DFT results

Task: estimate the HSE06@PBE result for monoclinic GaInO3 (C2/m) (under biaxial strain of +1.6% in the (001) plane).
Answer: theoretical Eg (direct) 3.168 eV
When unstrained GaInO3 (β-Ga2O3 type, C2/m) is measured, the band gap is 3.3 eV (approximate).

Task: estimate the DFT (LDA) result for BiMg2 (P-6m2).
Answer: incompressibility 41 GPa